Simulation summary

compound & symmetry & system & theory & remark & result \\
\hline
a 5-atom Mo cluster on monolayer 1T-PtSe2 & - & lowest form found, unreacted with the surface & DFT (PBEsol) & the same calculation in r2SCAN+rVV10 missed its lab check; rests on an intact structure that is metastable against reacting with the surface & energy per atom relative to the bulk metal 2.68 eV; binding energy per atom against free atoms (positive if bound) 4.44 eV; energy to split into adsorbed clusters of 3 and 2 atoms 3.28 eV \\
amorphous InGaZnO4 & - & O atom (bonded to 1 In and 3 Zn; 3.22 Å from the defect) at interstitial H (charge +1; as a hydroxyl; nearest metals Ga at 2.5 Å, Zn at 2.5 Å, Zn at 2.7 Å, Ga at 2.7 Å and Ga at 2.8 Å) & LAK on r2SCAN geometries & such values missed their lab check; a learned potential made the glass; includes a lasting rearrangement of the glass & quadrupole coupling C_Q of ¹⁷O -2.57 MHz \\
S substituting for Ni at the coincidence interface of Pnma NiSi(010) with two sheets of graphene & - & substituting for Ni 1.2 Å from the interface plane, one solute atom per 1.13 nm², matched at 4:21 surface cells, rotated by 12.6°, graphene strained by 2.4% and 1% & r2SCAN+rVV10 & not checked against measurements; an idealized interface, with no sites tried inside the graphene; the solute relaxes over 1 Å off that site & segregation energy from a substitutional site in bulk NiSi (negative if bound) -3.71 eV \\
vacuum-separated Hf0.5Zr0.5O2 (100) slab containing 6 cation planes and constructed from the antipolar orthorhombic structure (space group Pbca) & - & indexed on a 10.0 × 5.2 × 5.1 Å cell, Hf and Zr in alternate planes, with 2 × (O replaced by NH) on each face per 27 Å² cell & one-shot HSE06 on r2SCAN+rVV10 orbitals and geometries & not checked against measurements & surface energy (mean of both faces, relative to the crystal and free NH3 and H2O at 0 K) 2.8 J/m²; energy relative to the bulk monoclinic (P21/c) phase and free NH3 and H2O at 0 K 839.2 meV per cation; energy of the crystal that it was cut from relative to the bulk monoclinic (P21/c) phase 54.8 meV per cation; energy change from the bare film (per O replaced by NH, taking up NH3 and giving off H2O, negative if favorable) 0.823 eV \\
Si(001)-(2×1) with all other surface sites capped by Cl & - & reaction PH3(g) → PH2* + H* (dissociative adsorption) at the two atoms of one dimer (bare Si and bare Si), 2.36 nm² cell & transition-state theory on rev-vdW-DF2//r2SCAN+rVV10 & r2SCAN+rVV10 missed its lab check on barriers & log10 of the rate constant of crossing the barrier in s⁻¹ (from the adsorbed state, 400 °C) 8.1; log10 of the rate constant of crossing the barrier in s⁻¹ (from the adsorbed state, 600 °C) 9.1; log10 of the rate constant of crossing the barrier in s⁻¹ (from the adsorbed state, 800 °C) 9.8; log10 of the rate constant of crossing the barrier in s⁻¹ (from the adsorbed state, 1000 °C) 10.3 \\
cristobalite-like GeSe2 & I-42d & Se-site Sn (SnSe) & hybrid DFT (HSE06) & - & highest stable charge 2 e; lowest stable charge -2 e \\
bare Mo(110) & - & reaction Mo(MeCp)(CO)2(NO) → O* + C8H7MoNO2* (Mo(MeCp)(CO)2(NO) = dicarbonyl(methylcyclopentadienyl)(nitrosyl)molybdenum) at a full inhibitor layer of bis(dimethylamino)dimethylsilane (bound by SiMe2(NMe2)2 → SiC6H17N2* + ½ H2; 2.0 per nm²), less one molecule per cell,, 1.54 nm² cell & rev-vdW-DF2//r2SCAN+rVV10 & not checked against measurements; from a constrained structure, not a true saddle & transition-state energy (relative to the separated reactants) -7.10 eV; shift of the transition-state energy by the inhibitor (inhibited less uninhibited surface, each at its best site) -0.95 eV \\
a-Si3N4 with an areal density of 4.3 per nm² for NH2 and 4.3 per nm² for NH & - & HfCl4 adsorbed on a full inhibitor layer of hexafluoroacetylacetone (enol) (bound by Hhfac + NH2* → C5HO2F6* + NH3; 1.7 per nm²), less one molecule per cell,, 1.16 nm² cell & transition-state theory on HSE06-D3(BJ)//r2SCAN+rVV10 & not checked against measurements; one patch of a glass that a learned potential made; the slab has a lower form; with estimated vibrations & Arrhenius activation energy of molecular desorption (250 °C) 2.02 eV; log10 of the rate constant of molecular desorption in s⁻¹ (150 °C) -6.6; log10 of the rate constant of molecular desorption in s⁻¹ (250 °C) -2.0; log10 of the rate constant of molecular desorption in s⁻¹ (350 °C) 1.1 \\